Computed values

Within HSE06 hybrid DFT, W_Zn + H near the interface of amorphous Al2O3 on amorphous InGaZn4O7 (0.0 Å into the a-Al2O3 from interface 1) (remark: one site in one model; shallow levels aren't counted; the passivant doesn't stay bonded at the defect; its depth differs with its charge) is found to have a stable charge state at the VBM of amorphous InGaZn4O7 of 5 e and a stable charge q with the Fermi energy at the amorphous InGaZn4O7 conduction-band edge of 3 e.